First-principles data

With DFT-PBEsol, we obtain for In3SbAs2 [Cmc21] a ΔE_mix vs. P63mc InSb and P63mc InAs of 6.909 meV per atom.